{"compound": "SnKSe₂S", "space_group": "#2", "method": "PBEsol", "S-wave velocity of the polycrystalline material [km/s]": 1.399, "Debye characteristic temperature from elastic data [K]": 150.4}
{"compound": "HfPbO4", "space_group": "I41/a", "method": "rev-vdW-DF2", "V/N [Å³/atom]": 12}
{"compound": "SnWS₄", "space_group": "#187", "method": "HSE06+D3(BJ)", "V/N [Å³/atom]": 19}
{"compound": "BaSF", "space_group": "#12", "method": "HSE06", "enthalpy of formation [eV atom⁻¹]": -2.8}
{"compound": "CuGeP₂", "space_group": "#122", "method": "TASK", "theoretical energy gap [eV]": 0.0}
{"compound": "Bi₂CuNi", "space_group": "#164", "method": "HISS", "frequency of the lowest Γ-point optical mode (negative values denote imaginary frequencies) [cm⁻¹]": 75.24}
{"compound": "CClF3", "space_group": "Cmc21", "method": "MACE-MPA-0+D3(BJ) (machine-learned potential)", "remark": "doubtful: it relaxed to a cell whose proportions differ from the given one's by over 8%", "frequency of the lowest Γ-point optical mode (negative values denote imaginary frequencies) [cm⁻¹]": 35.73}
{"compound": "Sr2ScLaIr", "space_group": "P4/mmm", "method": "r²SCAN", "density of states within about 0.2 eV of the Fermi energy [states/eV per atom]": 1.237, "Drude ħω_p (rms average over x, y and z) [eV]": 2.409, "unscreened plasma energy in the basal plane [eV]": 2.485, "c-axis unscreened plasma energy [eV]": 2.249, "direction-averaged ρλ [10⁻¹⁶ Ω m²]": 28.45, "basal-plane ρλ [10⁻¹⁶ Ω m²]": 26.93}
{"compound": "Be₂SSe", "space_group": "#122", "system": "+1.6% strain applied along the [100] axis", "method": "PET-OMAD-S+D3(BJ) (machine-learned potential)", "mean phonon thermal conductivity κ_ph at a temperature of 300 K [W/m-K]": 63.38, "basal-plane (⊥ c) lattice thermal conductivity at T = 300 K [W/m-K]": 63.27, "lattice thermal conductivity in the c direction at 300 K [W/m-K]": 63.60, "mean phonon thermal conductivity κ_ph at 300 K, excluding phonon-isotope scattering [W/m-K]": 82.86}
{"compound": "ZnAg₂O₂", "space_group": "#72", "method": "r²SCAN", "remark": "without LO-TO splitting", "highest phonon wavenumber at q = 0 (without LO–TO splitting) [cm⁻¹]": 625}
{"compound": "Ag₂Au₂CaBa", "space_group": "#12", "method": "vdW-DF-cx", "density of states within about 0.4 eV of the Fermi energy [states/eV per atom]": 0.358}
{"compound": "TaTi₂Ge", "space_group": "#225", "system": "lattice fixed to that of Ti₂TaSn", "method": "r²SCAN", "density of states within about 0.2 eV of the Fermi energy [states/eV per atom]": 0.769, "average band velocity magnitude at E_F [10⁵ m/s]": 3.243, "Drude ħω_p (rms average over x, y and z) [eV]": 3.629, "direction-averaged ρλ [10⁻¹⁶ Ω m²]": 12.65}
{"compound": "NiMgZn5", "space_group": "P4/mmm", "method": "PBEsol", "bulk modulus B [GPa]": 83}
{"compound": "InIr₂Mg", "space_group": "#225", "method": "TM", "V/N [Å³/atom]": 16}
{"compound": "SnInSb", "space_group": "#156", "system": "-0.75% strain applied along the [0001] axis", "method": "WC", "density of states within about 0.2 eV of the Fermi energy [states/eV per atom]": 0.404}
{"compound": "Co3Si2", "space_group": "R-3m", "system": "on the lattice of Co3Ge2", "method": "MACE-MPA-0 (machine-learned potential)", "remark": "without LO-TO splitting", "highest phonon wavenumber at q = 0 (without LO–TO splitting) [cm⁻¹]": 349}